According to DD-r2SCANH with spin-orbit coupling, Rb2CdSnO4 (I-4) has a calculated band gap of 4.6 eV. According to DFT (PBE), NP-LaPtSn has a formation energy of -1.0 eV per atom. According to r2SCAN meta-GGA, CdInI3 (Cmcm) has a density of 5.40 g/cm³, an energy above competing phases of 22 meV/atom and a cohesive energy of 2.08 eV/atom. At the r2SCAN meta-GGA level, CsCu(OH)3 (Cmcm) shows a formation energy of -1.1 eV per atom. According to r2SCAN meta-GGA, RuIrAs3S (P-1) has a calculated band gap of 0.5 eV. At the DFT (PBE) level, Li2CuSn (F-43m) shows a calculated band gap of 0.0 eV. At the HSE06 hybrid DFT level, cubic K3Sb shows a calculated band gap of 1.4 eV. Experiment gives it a band gap of 1.4 eV (cubic, p-type photocathode). At the r2SCAN meta-GGA level, Eu3Ga2O7 (I4/mmm) shows a largest atomic moment of 6.43 μB, a magnetisation of 1.53 T, a size of the spin polarisation at Fermi level of 100 % and a lead of parallel spins over the best other order of 9 meV per magnetic atom. At the r2SCAN meta-GGA level, chalcopyrite MnSnAs2 shows a largest atomic moment of 4.12 μB, a magnetisation of 0.00 T and a lead of parallel spins over the best other order of -96 meV per magnetic atom. At the r2SCAN+rVV10 level, MgAu8Sb (P4/m) shows a magnetic moment of 0.0 μB per atom. According to r2SCAN meta-GGA, pyrochlore Lu2V2O7 has a density of 7.72 g/cm³, an energy above competing phases of 45 meV/atom, a cohesive energy of 6.66 eV/atom and a states at Fermi level of 0.05 per eV per atom. At the HSE06 hybrid DFT level, CsVCl6 (R-3m) shows a calculated band gap of 1.6 eV. According to HSEsol, Cs2NaAuBr6 (I4/mmm) has a magnetic moment of 0.0 μB per atom. At the HSE06 hybrid DFT level, RbLiY2Te4 (R-3m) shows a calculated band gap of 1.9 eV. According to r2SCAN meta-GGA, Cr2MnFe2B2 (Amm2) has a volume of 10 Å³ per atom. At the r2SCAN+D4 level, WAsOF7 (P21/m) shows a magnetic moment of 0.0 μB per atom.